Calculated properties

compound	case	method	remark	quadrupole coupling eQVzz/h of ¹¹B [MHz]	field-gradient asymmetry η	net spin on the atom (in its Voronoi cell) [electrons]	net s spin on the atom (in its PAW sphere) [electrons]	net p spin on the atom (in its PAW sphere) [electrons]
hexagonal boron nitride	vacancy–hydrogen defect pair (V_{N}–H_{i}), at the measured lattice, charge +1, spin 1/2, about Cs symmetry, nucleus: B with 3 N at 1.44 to 1.49 Å, 2.43 Å from the atom with the most spin, mean of 2 alike	HSE06	this charge is never the stable one	3.57	0.27	0.006	0.001	0.004